Computed values

We ran DFT-PBEsol on CaZnSi2N4 [I-4] and found that its lowest zone-centre optic mode frequency (negative when imaginary) is 172.2 1/cm, its average electronic part of the relative permittivity is 5.385, its zero-frequency electronic refractive index (directional average) is 2.321 and its ne − no is -0.049.